Computed values

compound & space group & method & cell volume per atom [A^3/atom] \\
\hline
C15 Laves phase BaPd₂ & Fd3̄m & DFT (LDA) & 19.9 \\